## Pd<sub>4</sub>Cu<sub>3</sub>Si (#139)
r2SCAN results
E<sub>f</sub>: -0.33 eV/atom

## C<sub>5</sub>H<sub>4</sub>O<sub>2</sub>N<sub>4</sub> (#2)
r2SCAN+rVV10 results
modulus of elasticity in shear: 5 GPa
elastic modulus: 14 GPa

## Cu<sub>2</sub>HgSiSe<sub>2</sub>S<sub>2</sub> (#5)
the study of doping limits (r2SCAN, against HSE06's band edges) results
n-type doping limit below the conduction band minimum: 0.47 eV
p-type Fermi-level pinning energy above the valence-band maximum: 0.03 eV
higher of the two doping limits, each measured into the gap from its band edge: 0.47 eV

## Cu2ZnSiTe2S2 (Fmm2)
r2SCAN, without spin-orbit coupling, over all directions results
electron effective mass m*: 0.32 m₀

## KTaO3 (Pm-3m)
r2SCAN results
density ρ: 7.01 g/cm³
signed distance to the hull of all other phases (positive above): -86 meV per atom
cohesive energy: 6.39 eV/atom
measured: density 7.012 g/cm³ (cubic perovskite)

## alpha-zirconium oxyphosphate
r2SCAN results
density ρ: 3.72 g/cm³
signed distance to the hull of all other phases (positive above): -25 meV per atom
cohesive energy: 6.45 eV/atom

## HfNF (#14), spin polarisation off
r2SCAN results
computed E<sub>gap</sub>: 2.91 eV

## BaMnAsF (P4/nmm)
HSE06 results
computed E<sub>gap</sub>: 1.85 eV

## Co<sub>8</sub>RhGe<sub>8</sub>Te<sub>7</sub> (#1), (100)-oriented surface
r2SCAN results
surface energy per unit area: 0.82 J/m^2

## CdMnTeO<sub>6</sub> (#149), (0001)-oriented surface
r2SCAN results
non-dissociative H<sub>2</sub> adsorption energy with the r2SCAN functional: -0.17 eV

## TiNbB<sub>2</sub> (#38)
r2SCAN+rVV10 results
volume: 10.9 Å³ per atom

## Pr<sub>17</sub>Dy<sub>6</sub>SbO<sub>36</sub> (#1)
r2SCAN results
E<sub>f</sub>: -3.56 eV/atom